{"formula": "monoclinic HfO2", "sg": "P21/c", "case": "S on O's site next to W on Hf's site, in its lowest form at each charge", "xc": "HSE", "remark": "not checked against measurements", "relaxation volume (charge +1, Fermi level at the valence band top) [Å³]": 9.7, "relaxation volume (charge +1, Fermi level at the conduction band bottom) [Å³]": 9.7}
{"formula": "hydroxylated α-Al2O3 (0001) facet with bridge-bonded OH at a surface concentration of 15.3/nm²", "case": "C atom (in C13H17HfO; bonded to H and 2 C; one of 3 alike) of the adsorbed product of the step O-H* + Hf(MeCp)2Me(OMe) → O-Hf(MeCp)2(OMe)* + CH4, 0.73 nm⁻² coverage", "xc": "r2SCAN ΔSCF on r2SCAN+rVV10 geometries", "remark": "not checked against measurements; the product may have lower forms", "core-level C 1s binding-energy shift (relative to C bonded to H, 2 C and Hf in gaseous Hf(MeCp)2Me(OMe), a mean over 4 such atoms) [eV]": -2.63, "initial-state part of the C 1s shift (relative to C bonded to H, 2 C and Hf in gaseous Hf(MeCp)2Me(OMe), a mean over 4 such atoms) [eV]": -1.92, "final-state (screening) part of the C 1s shift (relative to C bonded to H, 2 C and Hf in gaseous Hf(MeCp)2Me(OMe), a mean over 4 such atoms) [eV]": -0.71}
{"formula": "atomic H on tetragonal-phase MoSi2(112), Si termination, precovered by 4.8 H per nm²", "case": "cell cross-section 1.65 nm^2", "xc": "rev-vdW-DF2", "net Bader charge on the adsorbate [e]": -0.35, "work function change on adsorption [eV]": -0.03, "highest harmonic wavenumber of the adsorbate [cm-1]": 1726}
{"formula": "decomposition of adsorbed SiH2Cl2 to adsorbed SiH2Cl and adsorbed Cl on silicon-terminated C54 TiSi2(111) with 5.9 preadsorbed iodine atoms per square nanometer", "case": "cell cross-section 1.36 nm^2", "xc": "harmonic transition-state theory on RPBE//rev-vdW-DF2", "remark": "the surface itself rearranges; the layer has a lower arrangement that the search missed; counts from the reactant's rearranged layer; the saddle is mainly another motion than the bond's breaking", "log10 of the backward rate constant in s⁻¹ (300 °C, per site at unit coverages)": 5.2}
{"formula": "Ni(EtCp)2/Si2H6 thermal ALD of NiSi on Ni/Si-terminated NiSi(111)", "case": "doses: 10 Pa for 2 s then 100 Pa for 10 s, with 5 s purges", "xc": "a mean-field microkinetic model on rev-vdW-DF2 (worse than guessing on published processes)", "remark": "this model missed its lab check; growth from the precursor alone may be false; the model has no sink for the precursor's carbon, so any that stays limits growth; unlimited, CVD-like growth from an endless supply of gas, off the film's composition, with solid C favoured", "net Ni growth per cycle (400 °C) [atoms/nm²]": 9.8, "net Si growth per cycle (400 °C) [atoms/nm²]": 20}
{"formula": "[Mg(HSO4)(H2O)5]⁺ cation in water", "case": "octahedral, singlet, ligand bound by 1 sulfuryl O, protonated at sulfuryl O; ligand, in any protonation state: sulfate", "xc": "ωB97M-V/SMD//B3LYP-D4 with 12 explicit outer waters", "total intrinsic atomic orbital charge on the outer waters [e]": 0.47}
{"formula": "amorphous TiO2 network", "case": "reaction Ti-O + H2S → Ti-SH + H-O of one molecule with one Ti-O bond, attack on the Ti of an TiO6 unit at one 1.88 Å bond chosen for a low saddle point, leaving O shared by 3 Ti at 94° and 131° to that bond", "xc": "r2SCAN on r2SCAN+rVV10 geometries", "remark": "barely checked against measurements; a learned potential made the glass; other bonds change too; probably about 0.2 eV too low, to judge by coupled cluster on molecules; the search is unsure in glasses with a metal; the attacked bond doesn't fully break; includes a lasting rearrangement of the glass; a higher saddle may lie on the way", "transition-state energy (relative to the free gas and the empty glass) [eV]": 1.23}
{"formula": "an O vacancy near the interface of monoclinic HfO2(001) on amorphous SiO2", "case": "2.2 Å into the amorphous SiO2 from interface 1, total charge 0, reaction: among the atoms of Si-Si + HCl, a step that breaks Si-Si and Cl-H and forms Hf-Cl, Hf-O, Si-Cl, Si-O and Si-H", "xc": "RPBE", "remark": "one path at one site in one model; not checked against measurements", "energy of the initial state relative to the neutral site alone and HCl in the gas [eV]": 0.38, "energy of the final state relative to the neutral site alone and HCl in the gas [eV]": -0.79}